DFT results

compound & system & method & R(B-N) in the transition-state geometry, new bond [angstrom] & transition-state interatomic distance of the N–H bond broken in the reaction [angstrom] & transition-state interatomic distance of the B–Cl bond broken in the reaction [angstrom] & lower bound on ν‡ (imaginary mode, absolute value) [cm^-1] \\
\hline
β-Si3N4(0001) with 6.0 NH2 and 6.0 NH per nm² & reaction N-BCl2* + NH3 + NH3 → N-BCl(NH2)* + NH3·HCl (co-reactant's ligand exchange; following N-H* + BCl3 → N-BCl2* + HCl; the grafted B is bonded to one NH of the surface), 1.50 nm² cell & r2SCAN+rVV10 & 1.48 & 1.32 & 3.66 & 608 \\